Computed values

With r²SCAN+rVV10, we obtain for a free-standing (-111) film of 5 cation layers cut from monoclinic (P21/c) Hf0.5Zr0.5O2 (Hf and Zr in alternate planes, at +1.5% biaxial strain, bare) (remark: not checked against measurements; the k-mesh can miss a band edge) an electron affinity (from the bulk band edge, mean of both faces) of 2.84 eV. Calculations on a surface Ru atom (bonded to H and 9 Ru, and to Si of the adsorbate; 0.1 Å above the adsorbate-free surface's top heavy atom; one of 2 alike) beside reacted SiH3 (split into SiH (on Ru) and 2 × H (on Ru)) on clean (0001) surface of ruthenium (surface coverage 0.99 nm⁻²) with r²SCAN+rVV10 (remark: other products may be lower) yield a bond length Ru-H of 1.80 Å, a shortest bond length Ru-Ru of 2.64 Å, a longest bond length Ru-Ru of 2.84 Å and a bond length Ru-Si (to the adsorbate) of 2.37 Å. With harmonic transition-state theory on RPBE//rev-vdW-DF2, we obtain for the reaction N2H4* + F* → NH2NH* + HF* on the Ir(111) surface a log10 of the backward rate constant in s⁻¹ (300 °C, per site at unit coverages) of 7.9. Calculations on a Ga atom (bonded to 5 O at 1.87 to 2.00 Å) (the higher in coupling of 2 such) in amorphous In-Ga-Zn-O (In:Ga:Zn = 1:3:2) (defect-free quenched configuration #7) with LAK on r²SCAN geometries (remark: such values missed their lab check; a learned potential made the glass) yield a quadrupole coupling C_Q of ⁷¹Ga of -7.4 MHz. With ωB97M-V//ωB97X-D3(BJ), we obtain for gaseous SiH(OH)2 (name: hydridodihydroxosilicon) a change in the cation's energy on relaxing from the neutral's geometry of -1.33 eV and a change in the anion's energy on relaxing from the neutral's geometry of -0.69 eV. Calculations on the H_N defect in 2H-AlN (defect charge of +2) with r²SCAN + T-matrix (remark: not checked against measurements; the defect's scattering is probably a little low; a weak resonance can come from the cell's size) yield a resonant phonon-scattering frequency of 4.2 THz. With ωB97M-V//ωB97X-D3(BJ), we obtain for the gas-phase dissociation ZnEt2(NH3)⁻ (in loosely held pieces) → ZnEt(NH3)⁻ (as loosely held pieces) + C2H5 (remark: not checked against measurements; more diffuse functions might bind the anion more; the ion is at best metastable; a dipole-bound anion wouldn't show in this basis) a dissociation energy at 0 K of 1.54 eV. With r²SCAN + Boltzmann transport, we obtain for V3B2 (P4/mbm) (remark: this method missed its lab check) a phonon-limited resistivity at 373 K (along a) of 16.8 μΩ cm, a phonon-limited resistivity at 373 K (along c) of 9.60 μΩ cm and a phonon-limited resistivity at 373 K (averaged over directions) of 13.4 μΩ cm. Calculations on the displacement of 2 H2O from [Cd(H2O)7]²⁺(aq) by H3SiO4⁻(aq) to form [Cd(H3SiO4)(H2O)5]⁺(aq) (ligand, in any protonation state: silicate) with ωB97M-V/SMD//B3LYP-D4 with no outer waters (remark: this method missed its lab check; the method's mean absolute error on like measurements is 8.1 log units) yield a log10 of the binding constant at 25 °C of 9.0 and a standard Gibbs energy of reaction at 25 °C of -51.5 kJ/mol. With a collision-limit estimate on ωB97M(2)//PBE0-D3(BJ), we obtain for the gas-phase reaction LaCp2(NH2) → LaCp2 + NH2 (remark: not checked against measurements) a log10 of an upper bound on the high-pressure rate constant in s⁻¹ (200 °C) of -27.1, a log10 of an upper bound on the high-pressure rate constant in s⁻¹ (300 °C) of -19.5 and a log10 of an upper bound on the high-pressure rate constant in s⁻¹ (400 °C) of -14.1. With r²SCAN + transition-state theory, we obtain for H_i in a-In-Zn-O (In:Zn = 1:1) (162-atom model no. 1) (remark: a learned potential made the glass; the activation energy is too high, to judge by measurements) a log10 of the defect's diffusivity in cm²/s (charge +1, at 100 °C) of -16.3, a log10 of the defect's diffusivity in cm²/s (charge +1, at 200 °C) of -13.2, a log10 of the defect's diffusivity in cm²/s (charge +1, at 300 °C) of -11.2 and a log10 of the defect's diffusivity in cm²/s (charge +1, at 400 °C) of -9.8. With harmonic transition-state theory on optB88-vdW//rev-vdW-DF2, we obtain for the elementary step CH3NH2* → CH3* + NH2* over the Si termination of C49-TiSi2(021) indexed with a < c < b (remark: the same calculation in rev-vdW-DF2 missed its lab check on barriers) a log10 of the forward rate constant in s⁻¹ (200 °C) of 0.3, a log10 of the forward rate constant in s⁻¹ (300 °C) of 2.7, a log10 of the forward rate constant in s⁻¹ (400 °C) of 4.5, a log10 of the backward rate constant in s⁻¹ (300 °C, per site at unit coverages) of -11.9 and a log10 of the reaction probability per collision from the gas (300 °C) of -5.6.